First-principles data

Crystal	Case	Theory	Remark	C 1s binding energy (referenced to the vacuum level of the adsorbate-free surface, calibrated to one measured line) [eV]
dried amorphous SiO2, with strained, exposed Si and 1.4 free OH per nm²	C atom (bonded to H, 2 C and Ru; one of 5 alike) of intact adsorbed (2,4-dimethylpentadienyl)(ethylcyclopentadienyl)ruthenium, coverage 0.69 per nm²	HSE06 ΔSCF on r2SCAN+rVV10 geometries	its lab check passed, but had no case like this; one small patch, and a learned potential made the glass; the surface is metastable, as it has a lower form	291.94